Ag2Nb2Se5S (Amm2) was studied in SG4 (remark: doubtful: it includes the strain energy of another functional's geometry), where its ΔH_mix relative to AgNbSe₃ (Cmcm) and AgNbS₃ (Cmcm) equals -3.964 meV per atom.